DFT results

r2SCAN meta-GGA run on AuO6PdTe in C2/c finished: second-order elastic constant C44 = 32.3 GPa, second-order elastic constant C55 = 32.9 GPa, second-order elastic constant C66 = 65.0 GPa, second-order elastic constant C15 = 17.0 GPa, second-order elastic constant C25 = 2.3 GPa, second-order elastic constant C35 = 15.2 GPa
r2SCAN meta-GGA run on ScMnRu in Imma finished: second-order elastic constant C44 = 67.9 GPa, second-order elastic constant C55 = 70.8 GPa, second-order elastic constant C66 = 42.4 GPa